Simulation summary

formula  symmetry  case  theory  remark  result
β-Ga2O3  C2/m  Te on O's site, on the O site with 3 Ga neighbours at a mean 1.91 Å, net spin 0 μB at charge +6 and 1 μB at charge +5, in a metastable form at charge +6  HSE  it has rearranged away from the named sites; the same atoms are lower as another defect; one charge is never the lowest (negative U); an unsure charge correction; such barriers missed their lab check, and real ones can be far lower  Marcus capture barrier (electron capture at charge +6) 0.13 eV
alpha-Al2O3  R-3c  Fe on Al's site, net spin 4 μB at charge +1 and 5 μB at charge 0, in a metastable form at charge +1  r²SCAN  the carrier changes its orbital on the way; such barriers missed their lab check, and real ones can be far lower  Marcus capture barrier (hole capture at charge 0) 0.01 eV
zinc-blende GaAs  F-43m  P on Ga's site, net spin 0 μB at charge +2 and 1 μB at charge +1  HISS  such barriers missed their lab check, and real ones can be far lower  Marcus capture barrier (electron capture at charge +2) 0.36 eV; classical capture barrier from the configuration-coordinate curves (hole capture at charge +1) 0.66 eV; Marcus capture barrier (hole capture at charge +1) 0.61 eV
InGaZnO4  P2/m  Os on Ga's site, with its cations ordered, net spin 2 μB at charge +3 and 1 μB at charge +2  r²SCAN  the carrier changes its orbital on the way; such barriers missed their lab check, and real ones can be far lower  Marcus capture barrier (electron capture at charge +3) 0.10 eV; classical capture barrier from the configuration-coordinate curves (hole capture at charge +2) 0.06 eV; Marcus capture barrier (hole capture at charge +2) 0.06 eV
m-HfO₂  -  Na at the Hf position (Na_{Hf}), net spin 1 μB at charge 0 and 0 μB at charge -1, in a metastable form at charge -1  HISS  one vibration describes it poorly; such barriers missed their lab check, and real ones can be far lower  Marcus capture barrier (electron capture at charge 0) 1.04 eV
wurtzite GaN  P6₃mc  Na at the Ga position (Na_{Ga}), net spin 2 μB at charge 0 and 1 μB at charge -1  HISS  such barriers missed their lab check, and real ones can be far lower  Marcus capture barrier (electron capture at charge 0) 1.55 eV; Marcus capture barrier (hole capture at charge -1) 0.10 eV
4H-SiC  -  As–vacancy defect pair (As_{Si}–V_{C}), on the hexagonal site of Si and the quasi-cubic site of C, net spin 0 μB at charge +3 and 1 μB at charge +2  r²SCAN  the pair isn't bound at some charges; such barriers missed their lab check, and real ones can be far lower  Marcus capture barrier (electron capture at charge +3) 1.79 eV; classical capture barrier from the configuration-coordinate curves (hole capture at charge +2) 0.01 eV; Marcus capture barrier (hole capture at charge +2) 0.01 eV
c-Si  -  Pd substitutional (Pd_{Si}), net spin 1 μB at charge +1 and 0 μB at charge 0  HISS  the spin is unsure; a lower electronic state was found; other motions may carry the capture; the carrier changes its orbital on the way; such barriers missed their lab check, and real ones can be far lower  Marcus capture barrier (electron capture at charge +1) 0.66 eV
diamond-cubic Ge  -  C–vacancy defect pair (C_{Ge}–V_{Ge}), net spin 2 μB at charge -2 and 1 μB at charge -3  HSE  the spin is unsure; less sure for a partly filled level; depends on the cell's size; such barriers missed their lab check, and real ones can be far lower  Marcus capture barrier (electron capture at charge -2) 0.06 eV; Marcus capture barrier (hole capture at charge -3) 1.27 eV
bixbyite In₂O₃  Ia3̄  Mo at the In position (Mo_{In}), on the In site with 6 O neighbours at a mean 2.19 Å, net spin 1 μB at charge +2 and 2 μB at charge +1, in a metastable form at charge +2  DD-r2SCAN  the host also self-traps holes; such barriers missed their lab check, and real ones can be far lower  Marcus capture barrier (hole capture at charge +1) 0.61 eV
alpha-quartz SiO2  P3221  Sn on Si's site, net spin 0 μB at charge 0 and 1 μB at charge -1  DD-r2SCAN  the same atoms are lower as another defect; one vibration describes it poorly; other motions may carry the capture; such barriers missed their lab check, and real ones can be far lower  Marcus capture barrier (electron capture at charge 0) 0.02 eV
wurtzite AlN  P63mc  interstitial H, net spin 0 μB at charge +1 and 1 μB at charge 0, in a metastable form at charge +1  HISS  one charge is never the lowest (negative U); one vibration describes it poorly; other motions may carry the capture; from an extrapolated curve; such barriers missed their lab check, and real ones can be far lower  Marcus capture barrier (hole capture at charge 0) 0.11 eV
zinc-blende SiGe  F-43m  Hg on Si's site, an ordered alloy, net spin 2 μB at charge 0 and 1 μB at charge -1  HSE  the spin is unsure; other motions may carry the capture; the carrier changes its orbital on the way; such barriers missed their lab check, and real ones can be far lower  Marcus capture barrier (hole capture at charge -1) 0.14 eV
β-Si₃N₄  -  Ge at the N position (Ge_{N}), on the N site with 3 Si neighbours at a mean 1.73 Å, net spin 0 μB at charge +1 and 1 μB at charge 0  r²SCAN  one charge is never the lowest (negative U); other motions may carry the capture; such barriers missed their lab check, and real ones can be far lower  Marcus capture barrier (hole capture at charge 0) 0.54 eV
monoclinic ZrO2  P21/c  Ru on Zr's site, net spin 1 μB at charge -3 and 0 μB at charge -4, in a metastable form at charge -3  r²SCAN  one charge is never the lowest (negative U); a lower electronic state was found; the carrier changes its orbital on the way; one vibration describes it poorly; the host also self-traps holes; such barriers missed their lab check, and real ones can be far lower  Marcus capture barrier (hole capture at charge -4) 0.96 eV
zinc-blende GaP  F4̄3m  Au at the Ga position (Au_{Ga}), net spin 1 μB at charge -1 and 0 μB at charge -2  HSE  such barriers missed their lab check, and real ones can be far lower  Marcus capture barrier (electron capture at charge -1) 2.02 eV; Marcus capture barrier (hole capture at charge -2) 1.27 eV
hexagonal La2O3  P-3m1  Mn on La's site, net spin 3 μB at charge +1 and 4 μB at charge 0, in a metastable form at charge 0  HISS  one charge is never the lowest (negative U); the host also self-traps holes; such barriers missed their lab check, and real ones can be far lower  Marcus capture barrier (hole capture at charge 0) 0.00 eV
CuAu-I ordered In₀.₅Ga₀.₅As  P4̄m2  vacancy on the In sublattice (V_{In}), net spin 1 μB at charge 0 and 2 μB at charge -1  DD-r2SCAN  other motions may carry the capture; from an extrapolated curve; such barriers missed their lab check, and real ones can be far lower  Marcus capture barrier (electron capture at charge 0) 0.07 eV